DFT results

Within HSE06 hybrid DFT, the complex formed by a substitutional oxygen impurity at the nitrogen site and a substitutional aluminum impurity at the boron site (O_N–Al_B) in h-boron nitride (at the measured lattice, charge 0, spin 1/2, about Cs symmetry, nucleus: N with 2 B at 1.40 to 1.42 Å and 1 Al at 1.78 Å, 3.66 Å from the atom with the most spin, mean of 2 alike) is found to have a principal ¹⁴N hyperfine value (smallest in size) of 2.21 MHz, a principal ¹⁴N hyperfine value (middle in size) of 2.22 MHz, a principal ¹⁴N hyperfine value (largest in size) of 3.58 MHz and a core-polarization part of the isotropic ¹⁴N hyperfine coupling of -0.23 MHz.

The complex formed by a lithium interstitial defect and a substitutional iron impurity at the gallium site (Li_i–Fe_Ga) in wurtzite gallium(III) nitride (charge 0, spin 2, about Cs symmetry, nucleus: N with 1 Li at 1.89 Å, 3 Ga at 1.93 to 1.97 Å and 1 Fe at 2.15 Å, 2.15 Å from the atom with the most spin, mean of 2 alike) was studied in HSE06 hybrid DFT, where its principal ¹⁴N hyperfine value (smallest in size) equals 2.69 MHz, its principal ¹⁴N hyperfine value (middle in size) equals 3.15 MHz, its principal ¹⁴N hyperfine value (largest in size) equals 4.89 MHz and its core-polarization part of the isotropic ¹⁴N hyperfine coupling equals -0.43 MHz.

Within HSE06 hybrid DFT, a substitutional chromium impurity at the aluminum site (Cr_Al) in 2H-aluminum nitride (charge -2, spin 5/2, about C3v symmetry, nucleus: N with 3 Al at 1.82 Å and 1 Cr at 2.13 Å, 2.13 Å from the atom with the most spin) is found to have a principal ¹⁴N hyperfine value (smallest in size) of -1.19 MHz, a principal ¹⁴N hyperfine value (middle in size) of -1.19 MHz, a principal ¹⁴N hyperfine value (largest in size) of -1.98 MHz and a core-polarization part of the isotropic ¹⁴N hyperfine coupling of 0.04 MHz.

The complex formed by a substitutional nitrogen impurity at the oxygen site and a substitutional fluorine impurity at the oxygen site (N_O–F_O) in theta-aluminum oxide (charge -1, spin 1/2, on the O site with 3 Al at a mean 1.83 Å and the O site with 4 Al at a mean 1.93 Å, about C1 symmetry, nucleus: N with 4 Al at 1.81 to 1.91 Å, part of the defect, 4.23 Å from the atom with the most spin) was studied in HSE06 hybrid DFT (remark: this charge is never the stable one), where its principal ¹⁴N hyperfine value (smallest in size) equals 2.05 MHz, its principal ¹⁴N hyperfine value (middle in size) equals 2.05 MHz, its principal ¹⁴N hyperfine value (largest in size) equals 2.45 MHz and its core-polarization part of the isotropic ¹⁴N hyperfine coupling equals -0.01 MHz.